| formula | space group | method | result |
|---|---|---|---|
| Zr2TiAuC | P4/mmm | r2SCAN meta-GGA | interband ε2 (3 eV) 14; interband ε2 (5 eV) 13 |
| orthorhombic NbO$_4$Sc | Pnc2 | r2SCAN meta-GGA | electron mass (along c) 1.7 m_e; electron mass (along b) 3.1 m_e; electron mass (along a) 4.3 m_e |
| monoclinic LiO$_8$W$_2$Yb | P2/c | r2SCAN meta-GGA | bulk modulus 101 GPa |
| tetragonal AmBrO$_5$Te$_2$ | I4/mmm | r2SCAN+rVV10 | electrons per atom (filled shells, Te 5p) 1.9; band centre from the valence band top (filled shells, Te 5p) -5.82 eV; electrons per atom (filled shells, Br 4p) 5.6; band centre from the valence band top (filled shells, Br 4p) -2.18 eV; electrons per atom (filled shells, O 2p) 4.8; band centre from the valence band top (filled shells, O 2p) -4.31 eV |
| trigonal INaO$_6$Pt | P-31c | r2SCAN shifted to the HSE06 gap | refractive index at 589 nm (across c) 2.23; refractive index at 589 nm (along c) 1.92 |
| AcMgZn2In | I-4m2 | r2SCAN meta-GGA | mean Bader basin volume (Ac) 28.2 Å³; mean Bader basin volume (Mg) 8.3 Å³; mean Bader basin volume (Zn) 25.9 Å³; mean Bader basin volume (In) 30.3 Å³ |
| tetragonal CaCoF$_6$Ni | P4$_2$nm | r2SCAN+U | distance to the next valence band of its spin 0.00 eV; distance to the valence top of the other spin 0.82 eV |
| monoclinic BiLiPb$_2$Te$_4$ | P2/m | HSE06 hybrid DFT | computed band gap 0.4 eV |
| monoclinic AgAsPbS$_3$ | P2$_1$/c | HSE06 hybrid DFT | computed band gap 2.1 eV |
| orthorhombic Ag$_6$GeMg$_5$ | Immm | r2SCAN meta-GGA | width of hyperbolic range 0.00 eV; mean interband ε2 from 800 to 2500 nm 43 |
| monoclinic AlBLi$_2$O$_4$ | P2$_1$/c | r2SCAN meta-GGA | mean electron effective mass 0.58 m_e |
| cubic AuGaPdTi | F-43m | r2SCAN meta-GGA | electrons per atom (filled shells, Ti 3d) 2.8; band centre from the Fermi level (filled shells, Ti 3d) -2.23 eV; electrons per atom (filled shells, Pd 4d) 9.3; band centre from the Fermi level (filled shells, Pd 4d) -3.50 eV; electrons per atom (filled shells, Au 5d) 9.5; band centre from the Fermi level (filled shells, Au 5d) -5.61 eV |
| orthorhombic KLi$_2$S$_4$V | Ama2 | HSE06 hybrid DFT | computed band gap 2.5 eV |
| MgAgAu4 | C2/m | r2SCAN meta-GGA | mean Bader basin volume (Mg) 5.7 Å³; mean Bader basin volume (Ag) 16.5 Å³; mean Bader basin volume (Au) 20.5 Å³ |
| orthorhombic AsCu$_3$S$_4$ | Pmn2$_1$ | r2SCAN meta-GGA | hole mass (along a) 0.64 m_e; hole mass (along b) 1.2 m_e; hole mass (along c) 1.4 m_e |
| tetragonal Al$_3$GeLa$_2$Pt$_4$ | P-4m2 | r2SCAN meta-GGA | elastic constant (C11) 184 GPa; elastic constant (C12) 70.3 GPa; elastic constant (C13) 121 GPa; elastic constant (C33) 166 GPa; elastic constant (C44) 46.6 GPa; elastic constant (C66) 2.1 GPa |